First-principles data

tetragonal BiCu3Se4 (space group I-42m, #121) by r²SCAN -> stiffness coefficient c11 80.5 GPa, stiffness coefficient c12 56.2 GPa, stiffness coefficient c13 55.7 GPa, stiffness coefficient c33 78.2 GPa, stiffness coefficient c44 22.1 GPa, stiffness coefficient c66 19.9 GPa
Pt3AuB (space group C2/m) by r²SCAN -> stiffness coefficient c11 335 GPa, stiffness coefficient c12 207 GPa, stiffness coefficient c13 136 GPa, stiffness coefficient c22 313 GPa, stiffness coefficient c23 145 GPa, stiffness coefficient c33 343 GPa
monoclinic CeCuOTe (space group P2_1/m, #11) by r²SCAN -> stiffness coefficient c11 139 GPa, stiffness coefficient c12 41.7 GPa, stiffness coefficient c13 53.4 GPa, stiffness coefficient c22 149 GPa, stiffness coefficient c23 50.9 GPa, stiffness coefficient c33 85.1 GPa
SrCuInP2 (space group C2/m) by r²SCAN -> stiffness coefficient c46 3.4 GPa